DFT results

When an unsupported (110) slab of rutile TiO2 (space group P42/mnm) containing 4 cation layers (uncapped, biaxial strain: +2%) is calculated with HSE06 on r2SCAN+rVV10 geometries (remark: not checked against measurements), the surface energy γ (mean of both faces, relative to the equally strained crystal) is 0.49 J m⁻² and the absolute electrostatic potential energy difference between the vacuum regions on either side of the slab is 0.00 eV.
When W-site Sb at the energy barrier top for 1/2[11-1] shear on (112) in cubic tungsten (Im-3m) is calculated with r²SCAN (remark: not checked against measurements), the segregation energy at the site closest to the fault plane (negative = bound) is -1.377 eV.
We ran PBE0-D3(BJ) on the gas-phase reaction BMe2(iBu) → BHMe2 + Me2C=CH2 (remark: not checked against measurements) and found that its reaction enthalpy at 298 K is 126.8 kJ/mol and its reaction entropy at a temperature of 298 K and a pressure of 1 bar is 170 J/(mol K).
We ran RPBE on rescaled rev-vdW-DF2 geometries on C in place of one Ti atom 1.0 Å below the Si-terminated C54-TiSi2(111) surface (axes a < b < c, C relaxes off the site) (remark: the same calculation in rev-vdW-DF2 missed its lab check on pure metals; the clean surface is partly reconstructed; reference state: metastable, as a structure with a displaced host atom lies lower) and found that its segregation energy relative to the equivalent site 4.7 Å below the surface (negative if this site is favored) is -1.94 eV.